## ferroelectric orthorhombic (Pca2_1) Hf0.5Zr0.5O2(111) sandwiched between short-circuited Ir(111) electrodes, 6 cation planes thick, ordered alloy, fcc Ir strained to fit the film, abrupt single-domain model, polarization counted from cubic fluorite, with 1/2 F added for each outermost cation at its top interface, polarized toward the top interface, planes counted from the interface that the polarization points away from
r2SCAN+rVV10 results
remark: not checked against measurements
LDOS at EF (cation plane 1): 0.045 per eV per cation
LDOS at EF (cation plane 2): 0.0028 per eV per cation
LDOS at EF (cation plane 3): 0.00015 per eV per cation
LDOS at EF (cation plane 4): 0.00011 per eV per cation
LDOS at EF (cation plane 5): 0.0024 per eV per cation
LDOS at EF (cation plane 6): 0.039 per eV per cation